Task: estimate the MACE-MPA-0 (machine-learned potential) result for ordered HfTa0.5Nb0.5C2 (space group #12) (+3.38% shear strain between [010] and [100]).
Answer: total energy per atom referenced to zero strain 9.376 meV per atom and shearing stress (τ) 7.513 GPa

Q: What does LDA give for In (space group Im-3m)?
A: The D(E) averaged from about 0.2 eV below to about 0.2 eV above E_F is 0.457 states/eV per atom, the mean Fermi speed is 15.18 10⁵ m/s, the elastic constant C11 is 46.58 GPa, the elastic constant C12 is 50.59 GPa and the elastic constant C44 is 10.35 GPa.

Task: estimate the r2SCAN result for TiNbRu4Al2 (space group P4/mmm) (+1% biaxial strain in the (001) plane).
Answer: volume per atom 14 Å³ per atom

Q: What does PBE give for cubic KCdF3 (space group Pm-3m)?
A: The lowest Γ-point phonon frequency excluding acoustic modes (imaginary reported as negative) is -34.00 cm^-1, the mean clamped-ion dielectric constant is 2.288, the polarization-averaged long-wavelength refractive index is 1.513 and the optical anisotropy Δn (n_e − n_o) is 0.000.
In experiments on KCdF3 (Pnma), the refractive index is 1.46 (at 589 nm).

Task: estimate the PBE result for ordered Mg0.5Zn0.5S0.5Se0.5 (space group #25).
Answer: volume per atom 23 Å³ per atom

Task: estimate the PBE result for ordered Sc0.5Al0.5N (space group #12) (+1.6% biaxial strain in the (010) plane).
Answer: m_h* (harmonic average over directions) 0.427 m_e, total energy per atom referenced to zero strain 7.272 meV per atom and mean in-plane normal stress in the tension-positive convention 7.287 GPa

Q: What does r2SCAN give for Na2VSi3O9 (space group #146)?
A: The net spin moment is 0.1 μB per atom.

Task: estimate the HSE06@PBE result for ordered In0.5Al1.5O3 (space group #148).
Answer: calculated bandgap energy 5.4 eV